pre-abstraction complex for NbBr5 + CH3 → NbBr4 + CH3Br (gas phase), doublet; ωB97X-D3(BJ); entropy at 298 K and 1 bar relative to the separated reactants: -119.6 J/(mol K); Nb-C distance (additional bond between the two reactants): 2.86 Å; Nb-C Mayer bond order (additional bond between the two reactants): 0.39; total Hirshfeld charge on the first reactant's atoms: -0.09 e; net spin population on the first reactant's atoms: 0.23